Simulation summary

CsAuC2 in P4/mmm, (110) surface, 10.0 Å film by DFT (PBEsol) => calculated band gap E_g 1.64 eV
MgAlScCd in No. 139 by r2SCAN-L => DOS near E_F (about ±0.4 eV) 0.457 states/eV per atom
Hf3Mo2Pd in No. 65, (010) facet, 20.6 Å thin film by r2SCAN+SOC (remark: doubtful: it includes the strain energy of another functional's geometry) => surface energy per unit area 2.64 J m-2
Ti3Co in Imm2 by r2SCAN-L (remark: doubtful: it includes the strain energy of another functional's geometry) => ΔH_f -0.13 eV/atom